Simulation summary

r²SCAN predicts that Y2Te4O11 (space group C2/c, #15) has a computed direct band gap of 3.93 eV. HSE06 predicts that praseodymium(III) oxide (space group R-3c, #167) (remark: 4f levels left out) has a computed direct band gap of 5.56 eV. r²SCAN predicts that the cesium potassium oxide CsKO (space group Cmcm, #63) has a computed direct band gap of 1.95 eV. HSE06 predicts that Mn3O(CN2)2 (space group R-3m, #166) has a computed direct band gap of 3.33 eV. HSE06 predicts that the barium protactinium tantalum oxide BaPaTaO6 (space group P-6c2, #188) has a computed direct band gap of 5.36 eV. HSE06 gives TlMgPS4 (space group C2/m, #12) a computed direct band gap of 2.37 eV. r²SCAN gives K2HfSb2 (space group Ibam) a computed direct band gap of 0.58 eV. r²SCAN predicts that NaMoSi2O6 (space group P-1, #2) has a computed direct band gap of 2.42 eV.